thermal ALD of CuAl on Al/Cu-terminated η2-CuAl(001) (axes b < c < a) from [Cu(Me-amd)]2, then AlCl3, then H2, doses: 10 Pa for 2 s then 100 Pa for 10 s then 100 Pa for 10 s, with 5 s purges, Me-amd: N,N'-dimethylacetamidinate by a mean-field microkinetic model on r2SCAN+rVV10//rev-vdW-DF2 (worse than guessing on published processes) (remark: this model missed its lab check; growth from the precursor alone may be false; the precursor already loosens a ligand as it lands; the model has no sink for the precursor's carbon, so any that stays limits growth; saturation is unsure, as dense layers rebuild the surface; unlimited, CVD-like growth from an endless supply of gas, off the film's composition, with solid C favoured) => net Al loading per cycle at T = 300 °C 0.00 atoms/nm², net Cu loading per cycle at T = 300 °C 0.16 atoms/nm²
thermal ALD cycle Ni(Me-amd)2 → AlI3 → H2 for Ni2Al3 on the Al-terminated (10-11) face of Ni2Al3, doses: 10 Pa for 2 s then 100 Pa for 10 s then 100 Pa for 10 s, with 5 s purges, Me-amd: N,N'-dimethylacetamidinate by a mean-field microkinetic model on optB88-vdW//rev-vdW-DF2 (worse than guessing on published processes) (remark: this model missed its lab check; growth from the precursor alone may be false; the precursor already loosens a ligand as it lands; the model has no sink for the precursor's carbon, so any that stays limits growth; saturation is unsure, as dense layers rebuild the surface; no growth of Ni2Al3, with solid C favoured; that may be false, as this functional puts deposition too far uphill) => net Al loading per cycle at T = 100 °C 0.00 atoms/nm², net Ni loading per cycle at T = 100 °C 0.021 atoms/nm², net Al loading per cycle at T = 200 °C 0.00 atoms/nm², net Ni loading per cycle at T = 200 °C 0.011 atoms/nm²
thermal ALD of CuAl2 on Al-terminated θ-CuAl2(001) from Cu(hfac)(cod), then Al(CH3)2Cl, then H2, doses: 10 Pa for 2 s then 100 Pa for 10 s then 100 Pa for 10 s, with 5 s purges, cod: 1,5-cyclooctadiene, hfac: hexafluoroacetylacetonate by a mean-field microkinetic model on RPBE//rev-vdW-DF2 (worse than guessing on published processes) (remark: this model missed its lab check; the precursor already loosens a ligand as it lands; the model has no sink for the precursor's carbon, so any that stays limits growth; saturation is unsure, as dense layers rebuild the surface; the cycles deposit an excess of the co-reactant's metal, with solid C favoured; the co-reactant alone keeps depositing its own metal) => net Al loading per cycle at T = 300 °C 1.4 atoms/nm², net Cu loading per cycle at T = 300 °C 0.00 atoms/nm², net Al loading per cycle at T = 400 °C 120 atoms/nm², net Cu loading per cycle at T = 400 °C 0.00 atoms/nm²